Calculated properties

non-crystalline In–Ga–Zn oxide with [In]:[Ga]:[Zn] = 1:4:1, In atom (neighbours O at 2.13, 2.16, 2.20, 2.21, 2.21 and 2.25 Å; nearest metal Zn at 3.03 Å; 6.15 Å from the defect) at an O vacancy holding one H (charge 0; as H on metal; the missing O was bonded to 1 In and 2 Ga; nearest metals Ga at 1.7 Å, Ga at 2.1 Å, In at 3.0 Å, Ga at 3.2 Å and Ga at 3.3 Å) by DFT (r2SCAN) (remark: a learned potential made the glass; it may ionize in a larger cell; this form is never the stable one in HSE06) -> local s spin magnetization inside the PAW sphere 0.004 electrons, p-electron spin moment of the atom within its PAW sphere 0.001 electrons, d component of the site-projected spin magnetisation (PAW sphere) 0.000 electrons
low-density a-InGaZnO4 model with ρ = 5.24 g·cm⁻³, Ga atom (neighbours O at 1.80 and 1.83 Å; H at 1.90 Å; nearest metal Zn at 2.83 Å; 1.9 Å from the defect) with the most spin in its sphere at an O vacancy holding one H (charge 0; as H on metal; the missing O was bonded to 2 Ga and 1 Zn; nearest metals Ga at 2.1 Å, Ga at 2.5 Å, Zn at 2.7 Å, Ga at 3.4 Å and In at 3.4 Å) by LAK on r²SCAN geometries (remark: a learned potential made the glass; this form is never the stable one in HSE06) -> local s spin magnetization inside the PAW sphere 0.172 electrons, p-electron spin moment of the atom within its PAW sphere 0.116 electrons, d component of the site-projected spin magnetisation (PAW sphere) 0.002 electrons
amorphous Ga-Zn-O with Ga:Zn = 1:5, H atom (neighbours Zn at 1.67 Å (which has 3 O), Zn at 1.69 Å (3 O); nearest O at 2.79 and 2.87 Å) at an O vacancy holding one H (charge 0; as H on metal; the missing O was bonded to 1 Ga and 2 Zn; nearest metals Ga at 1.8 Å, Zn at 1.9 Å, Zn at 1.9 Å, Zn at 3.2 Å and Zn at 3.3 Å) by HSE06 on r²SCAN geometries (remark: a learned potential made the glass; it may ionize in a larger cell; this form is never the stable one in HSE06) -> local s spin magnetization inside the PAW sphere 0.032 electrons
amorphous Ga-Zn-O with Ga:Zn = 2:1, H atom (neighbours Ga at 1.69 Å (which has 2 O), Zn at 1.83 Å (4 O); nearest O at 2.58 and 2.77 Å) at an O vacancy holding one H (charge 0; as H on metal; the missing O was bonded to 2 Ga and 1 Zn; nearest metals Zn at 1.7 Å, Ga at 2.1 Å, Ga at 2.5 Å, Ga at 3.0 Å and Ga at 3.2 Å) by LAK on r²SCAN geometries (remark: a learned potential made the glass; it may ionize in a larger cell; this form is never the stable one in HSE06) -> local s spin magnetization inside the PAW sphere 0.025 electrons
amorphous Ga-Zn-O with Ga:Zn = 1:2, Ga atom (neighbours O at 1.87, 1.89 and 1.90 Å; nearest metal Zn at 2.77 Å; 1.71 Å from the defect) with the most spin in its sphere at an O vacancy holding one H (charge 0; as H on metal; the missing O was bonded to 2 Ga and 1 Zn; nearest metals Ga at 1.7 Å, Ga at 2.0 Å, Zn at 2.1 Å, Zn at 2.5 Å and Zn at 3.4 Å) by LAK on r²SCAN geometries (remark: a learned potential made the glass; this form is never the stable one in HSE06) -> local s spin magnetization inside the PAW sphere 0.113 electrons, p-electron spin moment of the atom within its PAW sphere 0.102 electrons, d component of the site-projected spin magnetisation (PAW sphere) 0.005 electrons
amorphous Ga-Zn oxide (Ga:Zn = 5:1), Ga atom (neighbours O at 1.86, 1.92, 1.92, 1.94 and 2.03 Å; nearest metal Ga at 2.83 Å; 7.41 Å from the defect) at an O vacancy (charge +1; the missing O was bonded to 4 Ga; nearest metals Ga at 1.8 Å, Ga at 2.0 Å, Ga at 2.2 Å, Ga at 2.4 Å and Ga at 3.0 Å) by LAK on r²SCAN geometries (remark: a learned potential made the glass; this form is never the stable one in HSE06) -> local s spin magnetization inside the PAW sphere 0.003 electrons, p-electron spin moment of the atom within its PAW sphere 0.002 electrons, d component of the site-projected spin magnetisation (PAW sphere) 0.001 electrons
amorphous In-Ga-Zn oxide (In:Ga:Zn = 2:3:1), Ga atom (neighbours O at 1.82, 1.86 and 1.87 Å; nearest metal Zn at 2.97 Å; 1.9 Å from the defect) with the most spin in its sphere at an O vacancy holding one H (charge 0; as H on metal; the missing O was bonded to 1 In, 2 Ga and 1 Zn; nearest metals Ga at 1.9 Å, Zn at 2.1 Å, Ga at 2.5 Å, In at 2.7 Å and Ga at 3.3 Å) by LAK on r²SCAN geometries (remark: a learned potential made the glass; it may ionize in a larger cell; this form is never the stable one in HSE06) -> local s spin magnetization inside the PAW sphere 0.079 electrons, p-electron spin moment of the atom within its PAW sphere 0.066 electrons, d component of the site-projected spin magnetisation (PAW sphere) 0.013 electrons
amorphous Ga-Zn-O with Ga:Zn = 1:1, O atom (neighbours Ga at 1.88 Å (which has 4 O), Ga at 1.92 Å (3 O), Ga at 2.04 Å (5 O); 3.17 Å from the defect) at an O vacancy holding one H (charge 0; as H on metal; the missing O was bonded to 1 Ga and 2 Zn; nearest metals Zn at 1.6 Å, Ga at 1.9 Å, Zn at 1.9 Å, Ga at 3.3 Å and Ga at 3.4 Å) by LAK on r²SCAN geometries (remark: a learned potential made the glass; this form is never the stable one in HSE06) -> local s spin magnetization inside the PAW sphere 0.005 electrons, p-electron spin moment of the atom within its PAW sphere 0.051 electrons
amorphous In-Ga-O with In:Ga = 1:2, O atom (neighbours Ga at 1.86 Å (which has 3 O), Ga at 1.87 Å (4 O), Ga at 2.33 Å (5 O); 3.0 Å from the defect) at an O vacancy with one H 3.7 Å away (charge 0; as H on metal; the missing O was bonded to 3 Ga; the metals nearest to the vacant site are Ga at 1.7 Å, In at 2.2 Å, In at 2.3 Å, In at 3.0 Å and Ga at 3.4 Å) by HSE06 on r²SCAN geometries (remark: a learned potential made the glass; this form is never the stable one in HSE06) -> local s spin magnetization inside the PAW sphere 0.002 electrons, p-electron spin moment of the atom within its PAW sphere 0.035 electrons
non-crystalline In–Ga–Zn oxide with [In]:[Ga]:[Zn] = 5:1:6, In atom (neighbours O at 2.09 and 2.14 Å; H at 2.02 Å; nearest metal Zn at 3.24 Å; 1.59 Å from the defect) with the most spin in its sphere at an O vacancy holding one H (charge 0; as H on metal; the missing O was bonded to 2 In and 2 Zn; nearest metals In at 1.6 Å, In at 2.1 Å, Zn at 2.3 Å, Zn at 3.1 Å and Zn at 3.5 Å) by DFT (r2SCAN) (remark: a learned potential made the glass; it may ionize in a larger cell; this form is never the stable one in HSE06) -> local s spin magnetization inside the PAW sphere 0.219 electrons, p-electron spin moment of the atom within its PAW sphere 0.087 electrons, d component of the site-projected spin magnetisation (PAW sphere) -0.005 electrons
Ga2O3 in the amorphous state, O atom (neighbours Ga at 1.85 Å (which has 4 O), Ga at 1.88 Å (4 O), Ga at 1.88 Å (2 O); 2.6 Å from the defect) at an O vacancy holding one H (charge 0; as H on metal; the missing O was bonded to 3 Ga; nearest metals Ga at 1.9 Å, Ga at 2.2 Å, Ga at 2.3 Å, Ga at 3.0 Å and Ga at 3.5 Å) by LAK on r²SCAN geometries (remark: a learned potential made the glass; this form is never the stable one in HSE06) -> local s spin magnetization inside the PAW sphere 0.009 electrons, p-electron spin moment of the atom within its PAW sphere 0.050 electrons